Computed values

Calculations on Mo$_{7}$Ta(103) surface in Immm with DFT-r2SCAN yield a surface formation energy of 3.3 J/m². Calculations on the (113) surface of ThRhCd2 in Cmcm with DFT-r2SCAN yield a surface formation energy of 1.2 J/m². With DFT-r2SCAN, we obtain for the (102) surface of SrPd2Zn2 in I4/mmm a surface formation energy of 1.0 J/m². With DFT-r2SCAN, we obtain for Fe$_{15}$Cr$_{2}$Sm$_{2}$(10$\bar{1}$1) surface in R$\bar{3}$m a surface formation energy of 1.7 J/m². With DFT-r2SCAN, we obtain for PtHfSi(013) surface in Pnma a surface formation energy of 2.2 J/m². Calculations on the (10-17) surface of CaSn4Te5 in R-3m with r2SCAN+rVV10 yield a surface formation energy of 0.4 J/m². With DFT-r2SCAN, we obtain for the (11-21) surface of Sc3Si5 in P-62m a surface formation energy of 1.1 J/m². With DFT-r2SCAN, we obtain for the (105) surface of Zr5Si2Bi in I4/mcm a surface formation energy of 1.6 J/m². Calculations on Hg$_{6}$LuCa(11$\bar{2}$0) surface in P$\bar{6}$m2 with DFT-r2SCAN (remark: perhaps lowered by a distortion) yield a surface formation energy of 0.6 J/m². Calculations on SnTl$_{3}$Zr$_{12}$(211) surface in Im$\bar{3}$m with DFT-r2SCAN yield a surface formation energy of 1.7 J/m². Calculations on ordered ZnTe$_{0.8}$S$_{0.2}$(11$\bar{2}$0) surface in P3m1 with r2SCAN+rVV10 yield a surface formation energy of 0.3 J/m². Calculations on Mn$_{2}$CaGe$_{2}$(103) surface in I4/mmm with DFT-r2SCAN yield a surface formation energy of 1.0 J/m². With DFT-r2SCAN, we obtain for ordered NiGe$_{0.75}$Si$_{0.25}$(102) surface in P2$_{1}$/m (no spin) a surface formation energy of 1.6 J/m². With DFT-r2SCAN, we obtain for GdLiTe$_{2}$(0001) surface in R$\bar{3}$m a surface formation energy of 0.2 J/m². Calculations on AlLa$_{3}$Te$_{6}$(111) surface in Cmc2$_{1}$ with r2SCAN+rVV10 yield a surface formation energy of 0.6 J/m². With DFT-r2SCAN, we obtain for GaNbNi$_{2}$(20$\bar{2}$1) surface in P6$_{3}$/mmc a surface formation energy of 2.5 J/m². With r2SCAN+rVV10, we obtain for PbS$_{3}$(100) surface in P2$_{1}$/m a surface formation energy of 0.2 J/m². With r2SCAN+rVV10, we obtain for the (100) surface of tetragonal TlInTe2 in I4/mcm a surface formation energy of 0.3 J/m². Calculations on the (110) surface of USi3 in Pm-3m with DFT-r2SCAN yield a surface formation energy of 1.5 J/m². Calculations on the (001) surface of Sr2Mg(BO3)2 in C2/m with r2SCAN+rVV10 yield a surface formation energy of 0.8 J/m². Calculations on ordered Mg$_{0.75}$Zn$_{0.25}$Te(110) surface in I$\bar{4}$2m with DFT-r2SCAN yield a surface formation energy of 0.4 J/m². With DFT-r2SCAN, we obtain for ScLa$_{3}$O$_{6}$(21$\bar{3}$4) surface in R$\bar{3}$ a surface formation energy of 0.9 J/m². With DFT-r2SCAN, we obtain for Zr$_{4}$ScTe$_{8}$(001) surface in C2/m a surface formation energy of 0.4 J/m². Calculations on VMnO$_{4}$(112) surface in Cmcm with DFT-r2SCAN yield a surface formation energy of 0.5 J/m².